Simulation summary

C10H16AgF6N4P [C2/c] was studied in r2SCAN+rVV10 shifted to the HSE06 gap, where its refractive index at 589 nm (at 7° from c) equals 1.62, its refractive index at 589 nm (nearly perpendicular to the bc plane) equals 1.71 and its refractive index at 589 nm (along b) equals 1.72.
Within r2SCAN+rVV10 shifted to the HSE06 gap, C20H22Ag2F12O4S4 [P-1, no. 2] is found to have a refractive index at 589 nm (at 41° from a) of 1.64, a refractive index at 589 nm (at 11° from c) of 1.71 and a refractive index at 589 nm (at 25° from b) of 1.79.
NiCoGaO4 [P4122] was studied in r2SCAN+U shifted to the HSE06 gap, where its refractive index at 589 nm (across c) equals 2.24 and its refractive index at 589 nm (along c) equals 2.25.
C8H2O4F4·2H2O [P2_1/c, no. 14] was studied in r2SCAN+rVV10 shifted to the HSE06 gap, where its refractive index at 589 nm (along b) equals 1.56, its refractive index at 589 nm (at 30° from c) equals 1.73 and its refractive index at 589 nm (at 19° from a) equals 1.87.
Within r2SCAN shifted to the HSE06 gap, SrY2TiN4 [Cmcm, no. 63] is found to have a refractive index at 589 nm (along a) of 2.70, a refractive index at 589 nm (along b) of 2.70 and a refractive index at 589 nm (along c) of 2.77.
Within r2SCAN+rVV10 shifted to the HSE06 gap, Cs3Sn2Br5Cl2 [I4/mmm, no. 139] is found to have a refractive index at 589 nm (across c) of 2.62 and a refractive index at 589 nm (along c) of 2.15.
Pb5(PO4)3I [P6_3/m, no. 176] was studied in r2SCAN shifted to the HSE06 gap + spin-orbit coupling, where its refractive index at 589 nm (across c) equals 2.23 and its refractive index at 589 nm (along c) equals 2.26.
Within r2SCAN+rVV10 shifted to the HSE06 gap, C18H22Br4Hg2S2 [P-1, no. 2] is found to have a refractive index at 589 nm (at 39° from b) of 1.80, a refractive index at 589 nm (at 40° from c) of 1.99 and a refractive index at 589 nm (at 33° from a) of 2.04.
Within r2SCAN shifted to the HSE06 gap, KLiTiN2 [C2/m, no. 12] is found to have a refractive index at 589 nm (along a) of 2.16, a refractive index at 589 nm (perpendicular to the ab plane) of 2.33 and a refractive index at 589 nm (along b) of 2.43.
Within r2SCAN shifted to the HSE06 gap, Li2SrThF8 [I-4, no. 82] is found to have a refractive index at 589 nm (across c) of 1.47 and a refractive index at 589 nm (along c) of 1.49.
C14H24N6O12S2Zn [P-1, no. 2] was studied in r2SCAN+rVV10 shifted to the HSE06 gap, where its refractive index at 589 nm (at 51° from a) equals 1.57, its refractive index at 589 nm (at 39° from a) equals 1.85 and its refractive index at 589 nm (at 35° from b) equals 2.11.
C8H16N2O12Se2V2 [P-1, no. 2] was studied in r2SCAN+rVV10 shifted to the HSE06 gap, where its refractive index at 589 nm (at 41° from a) equals 1.67, its refractive index at 589 nm (at 42° from b) equals 1.72 and its refractive index at 589 nm (at 42° from c) equals 1.83.
Bi6TiV2O16 [C2, no. 5] was studied in r2SCAN shifted to the HSE06 gap, where its refractive index at 589 nm (along b) equals 2.33, its refractive index at 589 nm (at 11° from a) equals 2.37 and its refractive index at 589 nm (at 55° from c) equals 2.41.
Within r2SCAN shifted to the HSE06 gap, Sr2AgBiO6 [P21/c] is found to have a refractive index at 589 nm (at 4° from c) of 2.15, a refractive index at 589 nm (along b) of 2.69 and a refractive index at 589 nm (nearly perpendicular to the bc plane) of 2.84.
Cd(OH)F [P212121] was studied in r2SCAN shifted to the HSE06 gap, where its refractive index at 589 nm (along a) equals 1.66, its refractive index at 589 nm (along b) equals 1.68 and its refractive index at 589 nm (along c) equals 1.69.
CaGe7N10 [Pc, no. 7] was studied in r2SCAN shifted to the HSE06 gap, where its refractive index at 589 nm (at 33° from c) equals 2.09, its refractive index at 589 nm (along b) equals 2.11 and its refractive index at 589 nm (at 18° from a) equals 2.12.